Computed values

formula, space group, method, result
AsMg₂NZn, P4/mmm, r2SCAN, shear modulus 67.7 GPa; Young's modulus 166 GPa; Poisson ratio 0.23; density 4.65 g/cm³; hydrostatic bulk modulus 102 GPa; universal anisotropy index 0.08
AuCuLa₄, Pnma, r2SCAN, states at the Fermi level 1.00 per eV per atom
AlLa₂N₃, C2/c, r2SCAN, elastic constant (C44) 71.8 GPa; elastic constant (C55) 87.2 GPa; elastic constant (C66) 34.8 GPa; elastic constant (C15) -23.4 GPa; elastic constant (C25) -9.9 GPa; elastic constant (C35) -3.4 GPa
F₇GeRb₃, R3̄m, r2SCAN shifted to the HSE06 gap, refractive index at long wavelengths 1.41; electronic permittivity 1.99; refractive index at 589 nm 1.42; birefringence at long wavelengths 0.004; birefringence at 589 nm 0.005; Abbe number 100
Ba₄InSr, P4/mmm, r2SCAN, plasma frequency 1.66 eV; rms Fermi velocity 3.87 ×10⁵ m/s; resistivity times mean free path 79.0 ×10⁻¹⁶ Ω m²; lowest plasma frequency 0.07 eV; highest plasma frequency 2.03 eV; resistivity times mean free path along best axis 52.7 ×10⁻¹⁶ Ω m²
InO₆TeY, P3̄1c, r2SCAN, bulk modulus 148 GPa
Fe₂Na₂NpO₆, Cm, r2SCAN+U, electron density of states mass 26 m_e; effective density of conduction states at 300 K 3.3e+21 per cm³; distance to the next conduction band of its spin 0.03 eV; hole density of states mass 23 m_e; effective density of valence states at 300 K 2.8e+21 per cm³; distance to the next valence band of its spin 0.06 eV
B₂BiLuO₆, R3̄, r2SCAN, energy above hull 11 meV/atom; cohesive energy 6.25 eV/atom; density 6.88 g/cm³; formation energy with spin-orbit coupling -2.592 eV/atom